Simulation summary

Task: estimate the HSE03 result for Ca2VIr3 (P63/mmc).
Answer: D(E) averaged from about 0.4 eV below to about 0.4 eV above E$_{F}$ 0.547 states/eV per atom

Q: What does HSE06 give for Al$_{2}$MoW$_{4}$ (R$\bar{3}$m, No. 166)?
A: The D(E) averaged from about 0.4 eV below to about 0.4 eV above E$_{F}$ is 0.483 states/eV per atom and the alloy formation enthalpy from the R$\bar{3}$m parent compounds Al$_{2}$W$_{5}$ and Al$_{2}$Mo$_{5}$ is -31.14 meV per atom.

Task: estimate the AM05 result for Mn$_{3}$Fe$_{3}$Co$_{2}$Ni$_{4}$ (P4mm, No. 99).
Answer: D(E) averaged from about 0.4 eV below to about 0.4 eV above E$_{F}$ 1.251 states/eV per atom, spin polarisation near the Fermi level 10.61 % and largest atomic spin magnetic moment 2.484 μB

Task: estimate the r2SCAN result for V2AlC MAX phase (P63/mmc).
Answer: D(E) averaged from about 0.4 eV below to about 0.4 eV above E$_{F}$ 0.522 states/eV per atom

Task: estimate the PBEsol result for a zirconium-on-tantalum substitution in Ta$_{2}$V$_{2}$C$_{3}$ (P$\bar{1}$, No. 2) (1/10 substitution).
Answer: D(E) averaged from about 0.4 eV below to about 0.4 eV above E$_{F}$ 0.489 states/eV per atom

Task: estimate the optB88-vdW result for Ti$_{3}$Sn (Pm$\bar{3}$m, No. 221).
Answer: D(E) averaged from about 0.4 eV below to about 0.4 eV above E$_{F}$ 1.513 states/eV per atom

Task: estimate the HISS result for a phosphorus-on-selenium substitution (site 2 of 2) in Pt$_{3}$Se$_{4}$ (R$\bar{3}$m, No. 166) (1/16 substitution).
Answer: D(E) averaged from about 0.4 eV below to about 0.4 eV above E$_{F}$ 0.227 states/eV per atom

Task: estimate the r2SCAN result for Zr2V2Cu3AgGa8 (Fmm2) (remark: doubtful: the cells may be in different spin or electronic states, so their differences needn't come from the stated change).
Answer: D(E) averaged from about 0.4 eV below to about 0.4 eV above E$_{F}$ 0.544 states/eV per atom and alloy formation enthalpy from the P4mm parent compounds ZrVCu$_{2}$Ga$_{4}$ and ZrVAg$_{2}$Ga$_{4}$ 24.52 meV per atom

Task: estimate the HSE06 result for neutral antisite phosphorus on the iron sublattice in Nb$_{4}$FeP (P4/mcc, No. 124) (supercell of 24 atoms).
Answer: D(E) averaged from about 0.4 eV below to about 0.4 eV above E$_{F}$ 0.548 states/eV per atom

Q: What does TASK give for La3TiPd12 (P4/mmm)?
A: The D(E) averaged from about 0.4 eV below to about 0.4 eV above E$_{F}$ is 0.242 states/eV per atom.

Q: What does HSE06 give for TaW5Au2 (P-4m2)?
A: The D(E) averaged from about 0.4 eV below to about 0.4 eV above E$_{F}$ is 0.672 states/eV per atom.

Task: estimate the BEEF-vdW result for neutral antisite palladium on the platinum sublattice (site 2 of 5) in MnPt$_{14}$Pd (P4/mmm, No. 123) (supercell of 32 atoms).
Answer: D(E) averaged from about 0.4 eV below to about 0.4 eV above E$_{F}$ 1.351 states/eV per atom, spin polarisation near the Fermi level 5.89 %, total magnetic moment per cell 10.79 μB and largest atomic spin magnetic moment 3.858 μB

Q: What does PBEsol give for Co2NiGa3 (P4/mmm)?
A: The D(E) averaged from about 0.4 eV below to about 0.4 eV above E$_{F}$ is 0.540 states/eV per atom.

Q: What does LDA give for a neutral interstitial oxygen atom in Sr$_{2}$MgAu$_{4}$Ge$_{3}$ (P$\bar{4}$m2, No. 115) (supercell of 30 atoms)?
A: The D(E) averaged from about 0.4 eV below to about 0.4 eV above E$_{F}$ is 0.375 states/eV per atom.

Task: estimate the LDA result for CuMn$_{4}$GaSe$_{8}$ (I$\bar{4}$m2, No. 119).
Answer: D(E) averaged from about 0.4 eV below to about 0.4 eV above E$_{F}$ 0.441 states/eV per atom, spin polarisation near the Fermi level 58.96 % and largest atomic spin magnetic moment 4.110 μB

Task: estimate the PBEsol result for an indium-on-gallium substitution (site 1 of 3) in Mg$_{2}$PdGa$_{8}$ (Cmmm, No. 65) (1/24 substitution).
Answer: D(E) averaged from about 0.4 eV below to about 0.4 eV above E$_{F}$ 0.363 states/eV per atom

Task: estimate the HSE06 result for a cadmium-on-zinc substitution (site 1 of 3) in Sr$_{2}$Pt$_{3}$Zn$_{4}$In (C222, No. 21) (1/12 substitution).
Answer: D(E) averaged from about 0.4 eV below to about 0.4 eV above E$_{F}$ 0.318 states/eV per atom

Task: estimate the PBEsol result for BaCu4Se3 (Cmcm).
Answer: D(E) averaged from about 0.4 eV below to about 0.4 eV above E$_{F}$ 0.084 states/eV per atom

Task: estimate the PBEsol result for a nitrogen-on-oxygen substitution (6-fold site) in La$_{2}$CuO$_{4}$ (lanthanum cuprate) (Cmce, No. 64) (1/16 substitution).
Answer: D(E) averaged from about 0.4 eV below to about 0.4 eV above E$_{F}$ 0.222 states/eV per atom

Task: estimate the r2SCAN result for a ruthenium-on-cobalt substitution (next to 9 Co and 3 Ni) in Co$_{2}$NiAl (R3m, No. 160) (with 6.25% ruthenium).
Answer: D(E) averaged from about 0.4 eV below to about 0.4 eV above E$_{F}$ 0.758 states/eV per atom, spin polarisation near the Fermi level -45.70 %, total magnetic moment per cell 29.65 μB and largest atomic spin magnetic moment 1.996 μB

Q: What does LDA give for a neutral native silver interstitial in Ag$_{7}$Al (P$\bar{1}$, No. 2) (supercell of 24 atoms)?
A: The D(E) averaged from about 0.4 eV below to about 0.4 eV above E$_{F}$ is 0.260 states/eV per atom.

Q: What does HISS give for Ca2RhPdN (P4/mmm)?
A: The D(E) averaged from about 0.4 eV below to about 0.4 eV above E$_{F}$ is 0.321 states/eV per atom.

Q: What does HISS give for ordered Mg$_{7}$In$_{0.5}$Ga$_{0.5}$ (P4/mmm, No. 123) (remark: doubtful)?
A: The D(E) averaged from about 0.4 eV below to about 0.4 eV above E$_{F}$ is 0.313 states/eV per atom.

Task: estimate the LDA result for Cu substituting for Al in B2 PdAl (Pm-3m) (1 in 16).
Answer: D(E) averaged from about 0.4 eV below to about 0.4 eV above E$_{F}$ 0.329 states/eV per atom

Task: estimate the PBEsol result for Hf5ZrV2N8 (P4mm).
Answer: D(E) averaged from about 0.4 eV below to about 0.4 eV above E$_{F}$ 0.489 states/eV per atom

Q: What does r2SCAN give for ZrTi$_{6}$Sn$_{3}$Si (R3m, No. 160)?
A: The D(E) averaged from about 0.4 eV below to about 0.4 eV above E$_{F}$ is 0.860 states/eV per atom and the alloy formation enthalpy from the R$\bar{3}$m parent compounds ZrTi$_{6}$Sn$_{4}$ and ZrTi$_{6}$Si$_{4}$ is -14.85 meV per atom.

Task: estimate the SOGGA result for Pb substituting for W (site 2 of 2) in Ti3Nb2W2N7 (P3m1) (25% Pb).
Answer: D(E) averaged from about 0.4 eV below to about 0.4 eV above E$_{F}$ 0.394 states/eV per atom

Q: What does r2SCAN give for a neutral gallium monovacancy in Cu$_{4}$GaGe (C2/m, No. 12) (supercell of 24 atoms)?
A: The D(E) averaged from about 0.4 eV below to about 0.4 eV above E$_{F}$ is 0.278 states/eV per atom.

Q: What does HSE06 give for a neutral As vacancy (5-fold site) in Ca2Cu4GeAs3 (P-4m2) (30-atom cell)?
A: The D(E) averaged from about 0.4 eV below to about 0.4 eV above E$_{F}$ is 0.236 states/eV per atom.

Task: estimate the HSE06 result for a neutral native nitrogen interstitial in BaCaIr$_{2}$N$_{2}$ (P$\bar{4}$m2, No. 115) (supercell of 24 atoms) (remark: doubtful).
Answer: D(E) averaged from about 0.4 eV below to about 0.4 eV above E$_{F}$ 0.219 states/eV per atom

Task: estimate the SCAN result for LuCuO$_{3}$ (R$\bar{3}$c, No. 167).
Answer: D(E) averaged from about 0.4 eV below to about 0.4 eV above E$_{F}$ 0.254 states/eV per atom

Task: estimate the r²SCAN+rVV10 result for a molybdenum-on-manganese substitution in Y$_{2}$MnPt$_{3}$Si$_{4}$ (P$\bar{4}$m2, No. 115) (1/4 substitution).
Answer: D(E) averaged from about 0.4 eV below to about 0.4 eV above E$_{F}$ 0.363 states/eV per atom, spin polarisation near the Fermi level -0.91 %, total magnetic moment per cell 10.13 μB and largest atomic spin magnetic moment 3.571 μB